First-principles data

Task: estimate the r2SCAN+rVV10 result for Cs2GeCl6 (Fm-3m).
Answer: ΔHf -1.74 eV atom⁻¹
Experiment gives it a formation enthalpy of -1451 kJ/mol (single crystal, 298 K).

Q: What does PBE give for MnAl (P4/nmm)?
A: The ΔHf is -0.17 eV atom⁻¹.
When MnAl (phase not stated) is measured, the formation enthalpy is -0.225 eV/atom.

Task: estimate the r2SCAN+rVV10 result for Ba3IrC (Pmmm).
Answer: ΔHf -0.14 eV atom⁻¹

Task: estimate the PBE result for Li2BaIr3 (P6/mmm).
Answer: ΔHf -0.13 eV atom⁻¹